DFT results

CdHg2ZnTe4 (R3m); DFT-PBEsol (remark: without LO-TO splitting); highest phonon wavenumber at q = 0 (without LO–TO splitting): 179 cm-1
HgCd3SeTe3 (R3m); DFT (r2SCAN) (remark: without LO-TO splitting); highest phonon wavenumber at q = 0 (without LO–TO splitting): 180 cm-1